Simulation summary

Calculations on ZrO$_2$:Ba (Pca2₁, 3.12% cation-site substitution, 1.56% of O sites vacant for charge balance) ((001) film at +1% biaxial strain, one quasi-random Zr31BaO63 cell, single domain, axis 1 the long one and 3 along the polarization as counted from fluorite) with DFT (LDA) (remark: not checked against measurements) yield a d$_{33}$,f along the film normal of -6.06 pm/V.

With ωB97M-V//r2SCAN+rVV10, we obtain for adsorbed SiH$_2$Cl$_2$ on hydroxylated bixbyite-type In$_2$O$_3$(111), 3.4 bridging OH/nm² (coverage 0.56 per nm², intact) (remark: not checked against measurements; a bond of the surface opens) an adsorption energy, defined as E(adsorbate/surface) − E(surface) − E(free adsorbate) of -1.72 eV.

Calculations on the gas-phase reaction TaCl4(OiPr) → TaCl4 + OiPr with a collision-limit estimate on ωB97M-V//PBE0-D3(BJ) (remark: not checked against measurements) yield a log10 of the upper limit to the high-pressure-limit rate constant (s⁻¹) at 200 °C of -23.6, a log10 of the upper limit to the high-pressure-limit rate constant (s⁻¹) at 300 °C of -16.0 and a log10 of the upper limit to the high-pressure-limit rate constant (s⁻¹) at 400 °C of -10.7.

With HSE06 on r2SCAN geometries (VASP), we obtain for In on Ga's site at the antiphase boundary on (110) in GaP in F-43m (after sliding sideways from the ideal structure, charge 0, relative to its site in the bulk) (remark: not checked against measurements; the reference site may not be converged) a relative energy of the site adjacent to 3 P and 1 Ga atoms at a distance of 0.9 Å from the middle of the fault of 0.033 eV and a relative energy of the site adjacent to 4 phosphorus atoms at a distance of 2.9 Å from the middle of the fault of -0.084 eV.

Calculations on the gas-phase ligand exchange In(CH3)3 + Si2H6 → InH(CH3)2 + CH3SiH2SiH3 with ωB97X-D3(BJ) yield a length of the reacting In–C bond in the first reactant of 2.15 angstrom, a BO_Mayer(In–C) of the reacting bond in reactant 1 of 1.03, a Hirshfeld partial charge on the In atom of the first reactant of 0.60 e, a r(Si-H) for the reacting bond of reactant 2 of 1.49 angstrom, a Mayer bond order of the reacting Si-H bond in the second reactant of 0.95 and a Hirshfeld partial charge on Si at the reaction site of the second reactant of 0.2 e.

Calculations on gaseous NbCl4 (name: niobium tetrachloride) with binary-encounter-Bethe (BEB) theory on Hartree-Fock orbitals with an ωB97M-V threshold (remark: not checked against measurements; Hartree-Fock's electronic state may differ from DFT's) yield a 70 eV total electron ionisation (EI) cross-section of 15.5 Å², a 100 eV total electron ionisation (EI) cross-section of 15.0 Å², a 200 eV total electron ionisation (EI) cross-section of 11.8 Å², a 500 eV total electron ionisation (EI) cross-section of 6.87 Å² and a 1000 eV total electron ionisation (EI) cross-section of 4.15 Å².

With DFT (r2SCAN), we obtain for an In atom (with a share of the trapped electrons; neighbours O at 2.19, 2.22, 2.25 and 2.42 Å; nearest metal In at 2.93 Å; 1.65 Å from the defect) at an O vacancy (charge 0; the missing O was bonded to 2 In and 1 Zn; nearest metals In at 1.6 Å, In at 1.7 Å, Zn at 2.2 Å, Ga at 3.2 Å and Zn at 3.3 Å) in reduced-density amorphous InGaZnO$_4$ (ρ = 5.24 g cm⁻³) (remark: such values missed their lab check, which had only other elements; a learned potential made the glass) a ¹¹⁵In C_Q of 315 MHz and a η$_Q$ of 0.81.

Calculations on an O vacancy in a stack of amorphous HfO2 between TaN(001) electrodes (1.9 Å from the electrode's outer plane at interface 2, at a site bonded to 2 Hf + 1 Ta, 8.0×10¹³ per cm²) with DFT (r2SCAN) (remark: one site in one model; the defect moves or rebonds away from this site) yield a defect-induced gain in Bader electrons of the electrode of 1.02 and a shortest distance between Hf atoms across the vacancy of 3.19 angstrom.

Calculations on a slab model of the monoclinic Hf$_{0.5}$Zr$_{0.5}$O$_2$ (111) surface (P21/c, free-standing, 5 cation layers) (Hf and Zr in alternate planes, with 4 HF taken up on each face per 49 Å² cell) with PBEsol on r2SCAN+rVV10 geometries (remark: not checked against measurements) yield a surface energy (mean of both faces, relative to the crystal and free HF at 0 K) of -0.82 J/m², an energy above the monoclinic bulk (space group P21/c), with HF referenced to the free molecule at 0 K of -251.5 meV per cation and a ΔE$_{ads}$ per HF vs. the bare slab (exothermic if negative) of -1.653 eV.

Calculations on MoO2Cl2 adsorbed on a full inhibitor layer of butyl(dimethylamino)dimethylsilane (bound by SiMe2(nBu)(NMe2) + H* → SiC6H15* + C2H7N; 2.1 per nm²), less one molecule per cell, on a-SiO$_2$ with an OH site density of 4.1 sites/nm² (1.45 nm² cell) with ωB97M-V//r2SCAN+rVV10 (remark: not checked against measurements; one patch of a glass that a learned potential made; the slab has a lower form) yield a molecular adsorption energy (negative if bound) of -0.67 eV.

With ωB97M-V//ωB97X-D3(BJ), we obtain for gaseous ZnEt(NMe2) (name: (dimethylamido)(ethyl)zinc) (remark: not checked against measurements; the ion is at best metastable) an adiabatic electron affinity of -0.29 eV and a vertical detachment energy (VDE) of the anion of 0.60 eV.

With r2SCAN+rVV10, we obtain for one Kr atom in amorphous SiOCN network in which 11% of the atoms are hydrogen (simulation cell Si$_{40}$O$_{40}$N$_{18}$C$_{10}$H$_{14}$) (at one cell's lowest site, centred 2.85 Å from the nearest atom of the undisturbed glass, closest contact Kr to H 2.85 Å, at rest) (remark: the glass is a bond-switching model) a Bader charge on Kr of 0.01 e, a maximum displacement magnitude among the glass matrix atoms of 0.05 angstrom and a strain energy stored in the glass of 0.01 eV.

Calculations on an unsupported (001) nanosheet of 6 cation layers taken from the θ polymorph of Al$_2$O$_3$ (C2/m) (indexed on a 11.8 × 2.9 × 5.6 Å cell, 2×1 cell, with 2 H2O taken up on each face per 34 Å² cell) with r2SCAN+rVV10 (remark: not checked against measurements) yield an average M–OH bond length for surface OH coordinated to 2 cations of 1.84 angstrom and an average Bader charge of surface OH bonded to 2 cations of -0.84 e.

With r2SCAN+rVV10, we obtain for the reaction H(g) → H(surface) on H-adsorbed Ni(111) (θ = 14.4 H/nm², initially adsorbate-free surface) (0.62 nm² cell) (remark: this method missed its lab check) a cumulative average reaction energy up to this coverage, starting from zero of -2.89 eV.

Calculations on NHN adsorbed on the Rh (111) facet with r2SCAN+rVV10//rev-vdW-DF2 (remark: the same calculation in rev-vdW-DF2 missed its lab check; the slab's lower magnetic state isn't used) yield a formation energy w.r.t. NH$_3$(g) + H$_2$(g) of 1.74 eV.

Calculations on a Ga atom (bonded to 4 O; 2.84 Å from the defect) at interstitial H (charge -1; as H on metal; nearest metals Ga at 1.6 Å, Ga at 2.1 Å, Ga at 2.8 Å, Ga at 2.8 Å and Ga at 3.5 Å) in amorphous Ga2O3 with DFT (r2SCAN) (remark: such values missed their lab check; a learned potential made the glass; usually not the lowest form at this charge) yield a ⁷¹Ga QCC (C_Q) of 18.3 MHz and a η$_Q$ of 0.59.